Q: What does r²SCAN+rVV10 give for a loss peak (mostly the O-H stretch of hydrogen-bonded OH bonded to Hf) in the infrared difference spectrum (after less before, reacting groups only, field normal to the surface, 20 cm-1 line width) of the step O-H* + O-Hf(OH)3* → (O)2Hf(OH)2* + H2O (earlier: HfCl4 binds at O-H and loses Cl as HCl, then H2O replaces the grafted group's Cl with OH, releasing HCl (three times)) on amorphous SiO2 with 4.1 OH per nm² (1.5 nm² cell) (remark: not checked against measurements; one small patch, and a learned potential made the glass; the product may have lower forms)?
A: The lost infrared intensity, normalised to one cell and quoted for a single line of matching height is 64 km/mol.